Computed values

formula  space group  system  method  remark  result
ScNb$_3$O(001)  P4/mmm  -  PBEsol  -  surface energy per unit area 1.43 J m-2
Sr$_2$CdBiAs(010)  Cmc2$_1$  -  r2SCAN+rVV10  -  surface energy per unit area 0.66 J m-2
Nb2In2CS2  R-3m  (0001) surface  r2SCAN+rVV10  -  vacuum work function 3.56 eV
LuZrHgIn$_5$(111)  P4/mmm  -  r2SCAN  -  vacuum work function 3.89 eV
Mg$_3$In$_2$B$_2$  R$\bar{3}$m  -  r2SCAN  -  B$_0$ 73 GPa
Ag2CdSiTe3S  Cm  -  r2SCAN+rVV10  -  lattice thermal conductivity along the most conductive direction at 300 K (BTE, r2SCAN) 0.65 W m-1 K-1
gahnite (ZnAl$_2$O$_4$)  -  -  r2SCAN  -  pressure coefficient of the mean refractive index -1.26 10⁻³ per GPa; highest photoelastic stress coefficient 2.76 per TPa; max. AOFM for longitudinal acoustic waves 0.46 10⁻¹⁵ s³/kg; max. Brillouin FOM (n⁷p²/ρv) 3.8 10⁻⁹ m² s/kg
AsS2  P-3m1  -  rev-vdW-DF2  -  density ρ 3.80 g/cc; decomposition energy ΔE$_d$ (compound minus competing phases) 124 meV/atom; density of states at the Fermi level 0.47 per eV per atom
YInO$_3$  P6$_3$cm  -  r2SCAN  -  G-modulus 64 GPa; modulus of elasticity 170 GPa
HoPt$_7$Ge$_2$  I4/mmm  -  r2SCAN  4f moments left out  net spin moment 0.00 μ_B/atom
SrZr$_2$N$_3$  P$\bar{3}$m1  -  r2SCAN+rVV10  -  photon-energy span of the optically clear window above the lowest-lying plasmon mode 0.00 eV; width of the hyperbolic energy window 0.00 eV; chroma C* 26; lightness L* 40; redness (a*) 10; CIELAB b* -25
CuHgCdAlTe$_4$  I$\bar{4}$  -  r2SCAN+rVV10  -  G-modulus 18 GPa; modulus of elasticity 49 GPa
ZnMnO$_3$  R3c  -  r2SCAN  -  maximum atomic magnetic moment μ$_{max}$ 2.47 μB; spontaneous magnetization 0.00 T; ferromagnetic stabilization energy relative to the lowest competing magnetic order -5 meV per magnetic atom
Sr$_2$LaCu$_3$O$_6$  Cmcm  -  r2SCAN  the magnetic order is undecided  net spin moment 0.17 μ_B/atom
Ti$_2$V$_2$W$_3$Zn  P4/mmm  -  LDA  -  density ρ 11.77 g/cc; decomposition energy ΔE$_d$ (compound minus competing phases) 34 meV/atom; density of states at the Fermi level 0.90 per eV per atom
Sr$_8$Au$_3$Si$_{12}$  Cmm2  -  r2SCAN  -  computed E$_{gap}$ 0.00 eV